First-principles data

r²SCAN gives Na2AgAuO2(0 1 0) [Fmmm, no. 69] a surface energy of 0.40 J/m2.

r²SCAN gives RbTa2S4 [Pmmn, no. 59] a net moment of 0.00 μB/atom.

r²SCAN predicts that TiCo6Al [Fm-3m] has an energy of formation of -0.14 eV/atom.

r2SCAN+rVV10 gives Li2Cd3SnP4 [I-42m, no. 121] a shear modulus of 36 GPa and a Young's modulus of 91 GPa.

r2SCAN+rVV10 gives InGaS2 [Pmn21] a density of 4.70 g/cm³ and a cohesive energy of 3.65 eV/atom.

r2SCAN+rVV10 gives Cs3SiB11H2 [Cmcm, no. 63] (temperature: 873, phases: crystal) a volume of the crystal at 873 K, by ab initio dynamics of 14.66 Å³ per atom.

r2SCAN+rVV10, against HSE06's band edges gives a H interstitial defect (H_i) in gold monoiodide (AuI) [P3_221, no. 154] (remark: relaxed again to a volume 11% smaller than its try's) a defect's donor level, below the conduction-band bottom of 1.69 eV, a defect's acceptor level, above the valence-band top of 1.17 eV, a defect's deepest level, from the nearer band edge of 1.17 eV and a formation energy of interstitial H⁺ at the valence-band top, from H2 gas of 0.73 eV.

r2SCAN+rVV10 gives In2Se2S [R-3m, no. 166] a shear modulus of 19 GPa and a Young's modulus of 50 GPa.